compound, symmetry, observed, theory, remark, result
Rh5Si3, Pbam, -, r2SCAN meta-GGA, -, volume per atom 13.2 Å³/atom
alpha-SrCN2, Pnma, -, r2SCAN meta-GGA, -, magnetic moment 0.00 μ_B/atom
TaOF3, I-4, -, r2SCAN meta-GGA, -, computed lowest direct bandgap 5.09 eV
Ho3Pd3GaGe2, P-62m, -, DFT (PBE), 4f levels left out, computed E_gap 0.00 eV
Zr2Si, I4/mcm, formation enthalpy = -210 kJ/mol (298 K), the RPA on formation and cohesion (on PBEsol's orbitals), from hcp Zr, RPA energy of formation ΔEf -0.81 eV per atom
RbLiWO4, P63, -, DFT (PBE), -, volume per atom 19.3 Å³/atom
NaGdSiSe4, Pnma, -, r2SCAN meta-GGA, -, volume per atom 27.8 Å³/atom
NbFeGe, P-62m, -, r2SCAN meta-GGA, -, magnetic moment 0.00 μ_B/atom
MgMn4Al8, I4/mmm, -, r2SCAN meta-GGA, -, formation energy per atom -0.20 eV per atom
Ba7LaCoO, P-3m1, -, "the learned potential PET-OMat, at its own relaxed structure and not DFT's", -, MLIP-relaxed volume 47.14 Å³/atom
Li2MnF4, C2/m, -, PBE+U, -, magnetic moment 0.00 μ_B/atom
berlinite-type GaPO4, -, -, HSE06 hybrid DFT, -, magnetic moment 0.00 μ_B/atom